- monoclinic Al<sub>2</sub>GaN<sub>4</sub>Sc (space group Cm, no. 8): DFT-HSE06 calculated band gap 4.33 eV
- orthorhombic Se<sub>3</sub>TeZn<sub>4</sub> (space group Pmm2, no. 25): LDA (VWN) calculated band gap 1.02 eV
- tetragonal AgCu<sub>5</sub> (space group P4/mmm, no. 123), uniaxial [110] strain of +1.5%, laterally clamped: DFT (LDA) calculated band gap 0.00 eV
- orthorhombic ClN<sub>3</sub> (space group Cmc2<sub>1</sub>, no. 36), at 4 gigapascals: HISS calculated band gap 4.22 eV
- ZrWAlC (space group P-3m1): DFT-r2SCAN calculated band gap 0.00 eV
- rhombohedral AlInSe<sub>3</sub> (space group R32, no. 155), using the InAlS<sub>3</sub> cell parameters: N12-SX calculated band gap 2.01 eV
- trigonal Cd<sub>2</sub>PbSTe<sub>2</sub> (space group P3m1, no. 156): DFT-HSE06 calculated band gap 1.05 eV
- CdHfN2 (space group R-3m), -0.8% biaxial strain in the (0001) plane: DFT-PBEsol calculated band gap 1.71 eV
- monoclinic Al<sub>2</sub>MgSSe<sub>3</sub> (space group Cm, no. 8): DFT-HSE06 calculated band gap 3.03 eV
- rhombohedral Ag<sub>3</sub>CuS<sub>2</sub> (space group R-3m, no. 166): LC-ωPBE calculated band gap 7.18 eV; vs measured: Ag3CuS2 (jalpaite, I41/amd): band gap 1.05 eV (298 K, direct)
- trigonal MgS<sub>5</sub>Se<sub>3</sub>Zn<sub>7</sub> (space group P3m1, no. 156): DSH calculated band gap 3.27 eV
- Mg5S4Se (space group C2/m): DFT-HSE06 calculated band gap 3.37 eV